## C (carbon) [#227], substitutional sodium dopant (NaC), charge 0, spin 3/2, about Td symmetry, nucleus: C with 4 C at 1.54 to 1.55 Å, 2.54 Å from the atom with the most spin, mean of 12 alike
HSE06 results
principal ¹³C hyperfine value (smallest in size): 2.76 MHz
principal ¹³C hyperfine value (middle in size): 4.05 MHz
principal ¹³C hyperfine value (largest in size): 4.11 MHz
core-polarization part of the isotropic ¹³C hyperfine coupling: -0.68 MHz